{"formula": "Ca5Ga2Si", "sg": "I4/mcm", "xc": "r2SCAN meta-GGA", "total magnetic moment per atom [Bohr magnetons per atom]": 0.10}
{"formula": "SrVO3", "sg": "P4/mbm", "xc": "r²SCAN+U", "total magnetic moment per atom [Bohr magnetons per atom]": 0.00}
{"formula": "Ti2CrIr2PdAl2", "sg": "P-4m2", "xc": "r2SCAN meta-GGA", "total magnetic moment per atom [Bohr magnetons per atom]": 0.16}
{"formula": "monoclinic FeRh₂Se₄", "sg": "No. 12", "xc": "r2SCAN meta-GGA", "total magnetic moment per atom [Bohr magnetons per atom]": 0.00}